Computed values

With SevenNet-0 (machine-learned potential), we obtain for C2 Si1 V1 (P3m1, #156) an elastic tensor component C44 of 40.39 GPa and a Voigt-Reuss-Hill Poisson ratio ν_VRH of 0.373.
Calculations on a neutral Mo_Se center (4-fold site) in lacunar spinel Mo₄GaSe₈ (supercell size: 26 atoms) with DFT-PBE (remark: doubtful) yield an electronic density of states near the Fermi level (within about 0.4 eV) of 0.383 states/eV per atom.
Calculations on the (010) surface of SnGeO4 (P21/c) (9.4 Å film) with DFT-PBE yield an electron affinity (EA) of 6.44 eV.
Calculations on Ge3 Sn1 (C2/m, #12) with DFT-r2SCAN (remark: doubtful: it includes the strain energy of another functional's geometry) yield a heat of formation of 0.08 eV per atom.